Calculated properties

WAs2 (space group C2/m) was studied in DFT (PBEsol) (remark: without LO-TO splitting), where its ω_max(Γ) equals 296 cm⁻¹.
RuAl5 (space group Pmmm) was studied in DFT (PBEsol), where its bulk modulus B equals 124 GPa.
PdInBi (space group P63mc) was studied in AM05, where its density of electronic states g(E) within roughly 0.2 eV on either side of the Fermi level equals 0.490 states/eV per atom.
Ir2Ni4In2BC (space group I4/mmm) was studied in RPA@r2SCAN, where its E_f equals -0.08 eV/atom.
WVC2 (space group Pmm2) was studied in r2SCAN+SOC, where its mean atomic volume equals 9.8 Å³ per atom.
SnPtSe4 (space group Imma) was studied in DFT (r2SCAN), where its mean atomic volume equals 25.6 Å³ per atom.
NaCaBi (space group F-43m) was studied in mBEEF, where its E_f equals -0.71 eV/atom.
Within hybrid DFT (HSE06), tellurium disulfide (TeS2) (space group Fdd2) is found to have a calculated electronic band gap of 1.77 eV.
Within GAM, ScW5 (space group P2/m) is found to have a density of electronic states g(E) within roughly 0.4 eV on either side of the Fermi level of 0.744 states/eV per atom.
Within DFT (r2SCAN), PdCo3GeSi3 (space group R3) is found to have a density ρ of 7.769 g/cc, a mean nearest-neighbor separation of 2.340 Å, a lattice parameter a of 6.380 Å, a length of lattice vector c of 8.006 Å and a ⟨dNN⟩ (Pd site, 13-fold coordination) of 2.624 Å.
Within TPSS, RbNaCdSe2 (space group I-4m2) is found to have a calculated electronic band gap of 1.36 eV.
Within MACE-MPA-0 (machine-learned potential), Li2Sr2BrCl5 (space group P1) is found to have a lowest zone-center optical phonon frequency (negative if imaginary) of 33.61 cm⁻¹.